Simulation summary

crystal; symmetry; case; theory; remark; Q with thermal equilibrium vacancies (Ru-rich limit) [eV]; Q with thermal equilibrium vacancies (Al-rich limit) [eV]
cubic RuAl; No. 221; vacancy-mediated migration of Ni, Ru-site species + V_Ru pair, chemical-potential range cut off by elemental precipitation or spontaneous vacancies, stability against other compounds not imposed; PBEsol on r²SCAN geometries; "the same calculation in r2SCAN missed its lab check; diffusion in real samples may be far faster"; 4.11; 2.86